Calculated properties

| Crystal | System | Method | Remark | Result |
|---|---|---|---|---|
| bare Cu(111) slab | reaction [C4H9S]* + Ru(tmm)(CO)3 → [C4H9S]Ru(tmm)(CO)2* + CO (Ru(tmm)(CO)3 = tricarbonyl(trimethylenemethane)ruthenium) at a full inhibitor layer of diethyl sulfide (bound by Et2S → C4H9S* + ½ H2; 2.7 per nm²), 1.48 nm² cell, gas at 10 Pa | transition-state theory on optB88-vdW//r2SCAN+rVV10 | not checked against measurements; an unconfirmed saddle; the separated products may be too high; with estimated vibrations | base-10 logarithm of the per-site net rate in s⁻¹ at 150 °C, assuming no competing reactions -14.1; base-10 logarithm of the per-site net rate in s⁻¹ at 250 °C, assuming no competing reactions -11.6; base-10 logarithm of the per-site net rate in s⁻¹ at 350 °C, assuming no competing reactions -9.9 |
| bare Ru(0001) slab | reaction Hf(MeCp)2Me2 → Hf(MeCp)2Me* + Me* (Hf(MeCp)2Me2 = dimethylbis(methylcyclopentadienyl)hafnium), 1.57 nm² cell, gas at 10 Pa | transition-state theory on rev-vdW-DF2//r2SCAN+rVV10 | this method missed its lab check on sticking probabilities; a higher saddle may lie on the way; a lower path may exist; other bonds change too; the adsorbed molecule has a nearly broken bond; with estimated vibrations | base-10 logarithm of the per-site net rate in s⁻¹ at 150 °C, assuming no competing reactions 4.1; base-10 logarithm of the per-site net rate in s⁻¹ at 250 °C, assuming no competing reactions 4.1; base-10 logarithm of the per-site net rate in s⁻¹ at 350 °C, assuming no competing reactions 4.0; base-10 logarithm of the per-site net rate in s⁻¹ at 450 °C, assuming no competing reactions 4.0 |
| bare TaN(100), cubic phase, distorted | reaction hexyne → C6H9* + H* (by C-H scission, on the surface's metal atoms; hexyne = 3-hexyne), 1.54 nm² cell, gas at 10 Pa | transition-state theory on optB88-vdW//r2SCAN+rVV10 | r2SCAN+rVV10 missed its lab check on sticking probabilities; a structure isn't fully relaxed; assumes that the H is carried off; its electronic state is in doubt; the ideal slab's distortion is peculiar to this cell | base-10 logarithm of the per-site net rate in s⁻¹ at 150 °C, assuming no competing reactions -0.8; base-10 logarithm of the per-site net rate in s⁻¹ at 250 °C, assuming no competing reactions 1.6; base-10 logarithm of the per-site net rate in s⁻¹ at 350 °C, assuming no competing reactions 3.2; base-10 logarithm of the per-site net rate in s⁻¹ at 450 °C, assuming no competing reactions 4.1 |
| amorphous-like RuO₂ layer on Ru(0001) with 3.8 surface OH per nm² (modelling Ru's native oxide) | reaction O-H* + HfCp(OMe)3 → O-Hf(OMe)3* + CpH (HfCp(OMe)3 = (cyclopentadienyl)trimethoxohafnium), 1.57 nm² cell, gas at 10 Pa | transition-state theory on optB88-vdW//r2SCAN+rVV10 | r2SCAN+rVV10 missed its lab check on sticking probabilities; includes a change of the surface's moments; includes a rearrangement of the surface; its electronic state is in doubt; one patch of a glass that a learned potential made; other bonds change too; with estimated vibrations | base-10 logarithm of the per-site net rate in s⁻¹ at 150 °C, assuming no competing reactions -3.6; base-10 logarithm of the per-site net rate in s⁻¹ at 250 °C, assuming no competing reactions 0.4; base-10 logarithm of the per-site net rate in s⁻¹ at 350 °C, assuming no competing reactions 1.3; base-10 logarithm of the per-site net rate in s⁻¹ at 450 °C, assuming no competing reactions 0.3 |